First-principles data

- Cu (Fm-3m), Mg-N pair (Mg on Cu's site and interstitial N), 108-site supercell, 2.00 Å apart, sharing 4 host neighbours, N beside 5 Cu: RPBE on rescaled r²SCAN geometries (remark: not checked against measurements) binding energy (positive if they attract) 0.367 eV
- cubic Al (Fm-3m), Ti-P complex formed by replacing two Al atoms with one Ti and one P, 108-site supercell, 4.66 Å apart, on lattice sites 4.88 Å apart, sharing 2 host neighbours: DFT (r2SCAN) (remark: this method missed its lab check on indium's pairs in Cu and Ag) binding energy (positive if they attract) 0.040 eV